W2IrRh (I4/mmm) | r2SCAN+D3(BJ) | theoretical band gap: 0.00 eV
Au2Cu3In(10-10) (P-62m), 17.0 Å slab | PET-OMat-S (machine-learned potential) (remark: doubtful: the cells may differ in a second way, such as a distortion that only some of them made, so their differences needn't come from the stated change) | surface energy: 0.82 J/m2
MnGaGe (P4/nmm), In substituting for Ga, 1 in 8 | HISS | density of states within about 0.4 eV of the Fermi level: 0.249 states/eV per atom | spin polarisation near the Fermi level: 5.88 % | net spin moment of the cell: 33.04 μB | largest spin moment on one atom: 4.331 μB
MgFeF4(001) (C2/c), 5.3 Å slab | r2SCAN+rVV10 | magnetic moment: 0.67 μB/atom